Computed values

When Ca on the Al site neighboring a N monovacancy (CaAl–VN) in wurtzite aluminum nitride (charge -1, spin 1/2, about C1 symmetry, nucleus: Al with 3 N at 1.88 to 1.94 Å, 3.17 Å from the atom with the most spin) is calculated with PBEsol on HSE06 geometries (remark: the sign means little, as η is near 1), the aluminum-27 nuclear quadrupole coupling eQV_zz/h is 4.04 MHz.

When Mg on Al's site next to interstitial Cu in α-Al2O3 [R-3c] (charge +1, spin 1/2, about C1 symmetry, nucleus: Al with 6 O at 1.82 to 1.98 Å and 1 Cu at 2.26 Å, 2.26 Å from the atom with the most spin) is calculated with DD-PBE0 on HSE06 geometries, the aluminum-27 nuclear quadrupole coupling eQV_zz/h is -1.75 MHz and the integrated spin magnetization in the atom's Voronoi volume is -0.003 electrons.